CrO<sub>3</sub> [Ama2, No. 40], +2% axial strain in the [100] direction | PBE+D3(BJ) (remark: doubtful) | directional harmonic mean hole mass ⟨1/m<sub>h</sub>*⟩⁻¹ 2.464 m_e
CoNiSi<sub>2</sub> [Pmn2<sub>1</sub>, No. 31], (100) in-plane biaxial strain of +1.5% | PBEsol | volume 11.6 Å^3/atom